First-principles data

Calculations on thermal ALD of Ru on Ru(0001) from Ru(cymene)(tmm), then HI, then H2 (doses: 10 Pa for 2 s then 100 Pa for 10 s then 100 Pa for 10 s, with 5 s purges, cymene: p-cymene, tmm: trimethylenemethane) with a mean-field microkinetic model on optB88-vdW//rev-vdW-DF2 (worse than guessing on published processes) (remark: this model missed its lab check; the model has no sink for the precursor's carbon, so any that stays limits growth; self-limited growth, with solid C favoured) yield a net areal density of Ru atoms added per cycle at 300 °C of 0.18 atoms/nm² and a net areal density of Ru atoms added per cycle at 400 °C of 0.52 atoms/nm².

Calculations on the gas-phase dissociation InMe2(OH2)⁻ (in loosely held pieces) → InMe(OH2)⁻ (as loosely held pieces) + CH3 with ωB97M-V//ωB97X-D3(BJ) (remark: not checked against measurements) yield a dissociation energy at 0 K of 2.33 eV.